The O vacancy in RbSn₂(PO₄)₃ in R-3 (18f position, fractional coordinates 0.03, 0.83, 0.1, synthesis conditions most favouring the defect) was studied in r2SCAN with HSE06 band edges, where its midgap formation energy equals 1.34 eV. Within r2SCAN+rVV10 with HSE06 band edges, F replacing S in ordered MoSe₁.₅S₀.₅ in P3m1 (at the chemical potential limit most favorable to the defect) is found to have a midgap formation energy of 1.50 eV. The O vacancy in MgPdPt₂O₆ in Cmmm (lattice site 8p, (x, y, z) = (0.21, 0.37, 0), equilibrated with the compound's predicted decomposition products) was studied in r2SCAN with HSE06 band edges (remark: further charges may be stable), where its midgap formation energy equals 1.27 eV. Interstitial Sb in In3AlSb4 in P-43m (in the growth that favours it most) was studied in r2SCAN+rVV10 with HSE06 band edges, where its midgap formation energy equals 2.70 eV. Sb replacing Te in Na₄MgTeO₆ in C2 (at the chemical potential limit most favorable to the defect) was studied in r2SCAN with HSE06 band edges (remark: further charges may be stable), where its midgap formation energy equals 0.32 eV. Within r2SCAN with HSE06 band edges, Zn on the vanadium site in AgZnVO₄ in I-4 (atomic chemical potentials pinned by the products of host decomposition) (remark: further charges may be stable) is found to have a midgap formation energy of 3.57 eV. Within r2SCAN with HSE06 band edges, the Se vacancy in SrCuSbOSe₂ in P2₁/m (Wyckoff 2e, fractional coordinates (0.12, 0.25, 0.86), defect formation energy minimized over allowed chemical potentials) (remark: further charges may be stable) is found to have a midgap formation energy of 1.94 eV. Within r2SCAN with HSE06 band edges, an Al interstitial in Al₄SnO₇ in Pmn2₁ (at the chemical potential limit most favorable to the defect) (remark: further charges may be stable) is found to have a midgap formation energy of 3.53 eV. Within r2SCAN with HSE06 band edges, H vacancy in Cd(HF)(AsF6)2 in P21/c (in the growth that favours it most) is found to have a midgap formation energy of 1.52 eV. As vacancy in K3AlAs2 in P-1 (site 2i at 0.13 0.91 0.54, in the growth that favours it most) was studied in r2SCAN+rVV10 with HSE06 band edges (remark: further charges may be stable), where its midgap formation energy equals 0.73 eV. Te replacing As in RbGe₃As₃ in Pnma (growth environment most conducive to this defect, lattice site 4c (0.12, 0.25, 0.42)) was studied in r2SCAN+rVV10 with HSE06 band edges (remark: further charges may be stable), where its midgap formation energy equals 1.14 eV. The S vacancy in 15R-zinc sulphide in R3m (3a site at x = 0, y = 0, z = 0.58, growth conditions giving the lowest defect formation energy) was studied in r2SCAN with HSE06 band edges, where its midgap formation energy equals 2.04 eV. The H interstitial in HfSe₃ (hafnium triselenide) in P2₁/m (at the chemical potential limit most favorable to the defect) was studied in r2SCAN+rVV10 with HSE06 band edges, where its midgap formation energy equals 1.70 eV. Within r2SCAN with HSE06 band edges, Zn on Mg's site in Mg4ZnO5 in C2/m (site 4i at 0.4 0 0.6, in the growth that favours it most) is found to have a midgap formation energy of 0.29 eV. The H vacancy in ZnC₆H₂O₄N₂·2H₂O in P-1 (Wyckoff position 2i (0.2, 0.75, 0.64), chemical potentials set by the decomposition products) was studied in r2SCAN+rVV10 with HSE06 band edges (remark: further charges may be stable), where its midgap formation energy equals 2.08 eV. The H interstitial in Mg₂GeO₄ (magnesium orthogermanate) in Imma (at the chemical potential limit most favorable to the defect) was studied in r2SCAN with HSE06 band edges, where its midgap formation energy equals 0.74 eV.